Crystal  Case  Functional  Remark  ¹⁷O C_Q [MHz]
amorphous phase of In-Ga-Zn-O with 5:1:6 cation stoichiometry  O atom (bonded to 1 In and 3 Zn at 1.99 to 2.14 Å), defect-free, melt-quenched sample 4  LAK on r2SCAN geometries  such values missed their lab check; a learned potential made the glass  3.31